DFT results

| formula | space group | system | method | lowest optical phonon at the zone centre (negative if imaginary) [cm⁻¹] |
|---|---|---|---|---|
| SrN2 | I4/mmm | - | PBEsol | 245.8 |
| AsGa<sub>3</sub>Sb<sub>2</sub> | Imm2 | ε_[100] = -2.4%, uniaxial | PET-OMAD-S (machine-learned potential) | 55.86 |